Computed values

| compound | space group | system | theory | remark | result |
|---|---|---|---|---|---|
| amorphous Ga-Zn mixed oxide with a molar Ga-to-Zn ratio of 2:1 | - | Ga atom (neighbours O at 1.83, 1.87 and 1.89 Å; nearest metal Zn at 2.75 Å; 1.82 Å from the defect) with the most spin in its sphere at an O vacancy (charge +1; the missing O was bonded to 2 Ga and 1 Zn; nearest metals Ga at 1.8 Å, Zn at 1.9 Å, Ga at 2.2 Å, Ga at 2.7 Å and Zn at 3.3 Å) | r²SCAN | not checked against measurements; a learned potential made the glass; this method's Ga and In couplings were 30 to 70% too small in two measured radicals; the isotropic part lacks core polarization; this form is never the stable one in HSE06 | isotropic average Tr(A)/3 of the ⁶⁹Ga hyperfine tensor 2192 MHz; principal value of A(⁶⁹Ga) with the smallest magnitude 2114 MHz; intermediate-magnitude principal value of the ⁶⁹Ga hyperfine tensor 2118 MHz; principal ⁶⁹Ga HFCC (largest in magnitude) 2344 MHz |
| H interstitial in amorphous In-Ga-O (In:Ga = 1:1) | - | 180-atom sample no. 8, Fermi level at the conduction band minimum, against ½H2 | HISS | a learned potential made the glass; not checked against measurements | ΔE_f(q = -1) at the lowest-energy site, with q = -1 limited to the hydride 0.70 eV |
| bare amorphous Al2O3 surface | - | ligand transfer O* + MoF6 → O-MoF5* + F*, which hands F to a top Al atom (originally bonded to 3 O), 1.11 nm² cell | HSE06-D3(BJ)//r2SCAN+rVV10 | not checked against measurements; a higher saddle may lie on the way; a ligand has nearly transferred in the adsorbed state; one patch of a glass that a learned potential made | activation energy from the adsorbed state 0.13 eV |
| precursor complex in the gas-phase ligand metathesis of SnHCl with AlH3 giving SnH2 and AlH2Cl | - | singlet | ωB97X-D3(BJ) | - | r(Al–Cl) for the bond made in the reaction 3.73 Å; Al–Cl Mayer BO (bond made in the reaction) 0.03 |
| In-Ga-Zn oxide (amorphous, 1:4:1 metal atomic ratio) | - | O atom (bonded to 3 Ga; 2.95 Å from the defect) at interstitial H (charge +1; as a hydroxyl; nearest metals Ga at 2.4 Å, Ga at 2.4 Å, Ga at 2.8 Å, Zn at 2.9 Å and Ga at 3.0 Å) | r²SCAN | such values missed their lab check; a learned potential made the glass | ¹⁷O quadrupole coupling constant (C_Q) 6.75 MHz; quadrupolar asymmetry parameter η_Q 0.20 |
| platinum dialuminide (PtAl2) | Fm-3m | Pd dissolved, rich limits set by the pure elements or spontaneous vacancies, ignoring other compounds | RPBE on r2SCAN geometries | the same calculation in r2SCAN missed its lab check | activation energy for Al-vacancy-mediated diffusion at equilibrium under Pt-rich conditions, referenced to the most stable site 1.56 eV; equilibrium activation energy for diffusion by the Al vacancy mechanism, relative to its most stable site (Al-rich limit) 5.54 eV |
| gallium oxide (Ga2O3) | R-3c | corundum-type structure, in shear on (0001) along [-1100], other stresses relaxed | PBEsol | the same calculation in r2SCAN missed its lab check; in r2SCAN an instability sets in before the peak | ideal shear strength (ISS) taken as the first peak in true stress 12.7 GPa |
| argutite (germanium dioxide) | - | substitutional Os on the Ge site (OsGe), charge 0, spin 1, about D2h symmetry, nucleus: Ge with 6 O at 1.86 to 1.91 Å, 3.46 Å from the atom with the most spin, mean of 4 alike | r2SCAN on HSE06 geometries | - | nuclear quadrupole coupling constant C_Q of ⁷³Ge 16.3 MHz; site spin magnetisation (Voronoi-cell integration) 0.005 electrons |
| amorphous In2O3 | - | In atom (bonded to 6 O at 2.15 to 2.30 Å), defect-free, quenched sample 5 | LAK on r2SCAN geometries | such values missed their lab check, which had only other elements; a learned potential made the glass | nuclear quadrupole interaction constant C_Q(¹¹⁵In) -88 MHz |
| tantalum carbide (TaC) | Fm-3m | substitutional Ga on the C site (GaC) | r²SCAN | - | partial charge on gallium from Bader analysis -1.00 e; μ(Ga) 0 μB; relaxation volume 11.7 Å³; shortest gallium-tantalum distance 2.42 Å |
| reaction Ni(EtCp)2(g) + Al(CH3)3(g) + 1/2 H2(g) → NiAl(s) + 2 cyclo[C(CHCH3)CHCHCHCH](g) + 3 CH4(g) | - | - | optB88-vdW//rev-vdW-DF2 | this method missed its lab check, putting depositions too far uphill | reaction energy (electronic) -1.76 eV; free energy change of the reaction at 200 °C, 1 bar of each gas -3.20 eV; free energy change of the reaction at 300 °C, 1 bar of each gas -3.49 eV; free energy change of the reaction at 400 °C, 1 bar of each gas -3.77 eV |
| Be-doped BAs (F-43m, 6.25% of B sites substituted, 2.3×10²¹ cm⁻³) | - | periodic array of neutral dopants, at the undoped r2SCAN lattice, no spin-orbit coupling | TASK on r2SCAN geometries | not checked against measurements | doped-to-undoped band velocity ratio at the Fermi surface, corrected for supercell band folding 0.98; spectral weight of the band crossing E_F after unfolding 85 %; Be-derived fraction of the band at the Fermi level E_F 4.6 %; pre-doping band weight on the replaced atom at E_F 2.6 % |
| gaseous AlH2(iBu) | - | name: dihydrido(isobutyl)aluminium | binary-encounter-Bethe (BEB) theory on G0W0 levels//ωB97X-D3(BJ) | not checked against measurements | total ionization cross section at an incident electron energy of 70 eV 16.0 Å²; total ionization cross section at an incident electron energy of 100 eV 15.2 Å²; total ionization cross section at an incident electron energy of 200 eV 11.7 Å²; total ionization cross section at an incident electron energy of 500 eV 6.66 Å²; total ionization cross section at an incident electron energy of 1000 eV 3.99 Å² |
| Σ7 (111) twist GB in fcc Cu containing Ta | - | substituting for Cu, 2.58 solute atoms per nm² | LAK + Landauer transport | the same calculation in r2SCAN missed its lab check on pure metals' clean boundaries; the solute changed the boundary's structure; may not be converged | segregation-induced change in GB specific resistance 0.359 fΩ m²; specific resistance 0.463 fΩ m²; 1 − T̄ (T̄ = mean electron transmission probability) 34.1 %; specific Landauer conductance (per unit area) 0.7347 ×10¹⁵ S/m² |
| gaseous WO(OH)Cl2F | - | - | ωB97X-D3(BJ) | - | electric dipole moment 2.97 D |
| *CH3C(CH)OH → *CH3C(CH)O + *H on the Al/Ru-terminated RuAl(110) facet | - | - | harmonic transition-state theory on optB88-vdW//rev-vdW-DF2 | the same calculation in rev-vdW-DF2 missed its lab check on barriers | log10 k_fwd (s⁻¹) at 200 °C 8.2; log10 k_fwd (s⁻¹) at 300 °C 9.0; log10 k_fwd (s⁻¹) at 400 °C 9.6; log10 of the reverse rate constant in s⁻¹ at 300 °C, per site at unit coverages 0.3 |